Calculated properties

According to r²SCAN+rVV10, the reaction SiCl4(g) → SiCl3* + Cl* (dissociative adsorption; SiCl3 goes to the Ge atom and Cl to the Si atom) at the two atoms of one dimer (bare Si and bare Ge) on otherwise H-covered Si(001)-2×1 (2.36 nm² cell) has a length of the new Si-Ge bond in the product of 2.38 Å and a length of the new Cl-Si bond in the product of 2.08 Å.
At the r²SCAN+rVV10 level, the reaction SiH2(g) → SiH2* (addition to dangling bonds; the Si atom bridges the two sites) at neighbouring atoms of two dimers in one row (bare Ge and bare Ge) on clean Ge(001)-2x1 (surface supercell of 2.56 nm²) shows a length of the new Si-Ge bond in the product (shorter of two) of 2.46 Å and a length of the new Si-Ge bond in the product (longer of two) of 2.47 Å.
At the r²SCAN+rVV10 level, the reaction SiHCl3(g) → SiHCl2* + Cl* (dissociative adsorption) at the two atoms of one dimer (bare Ge and bare Ge) on strained Ge0.875Sn0.125(001)-(2×1):H, lattice-matched in plane to Ge (−1.9%), with the reaction site excluded from the H coverage (surface supercell of 2.56 nm²) (remark: one random arrangement of the alloy) shows a length of the new Si-Ge bond in the product of 2.36 Å and a length of the new Cl-Ge bond in the product of 2.19 Å.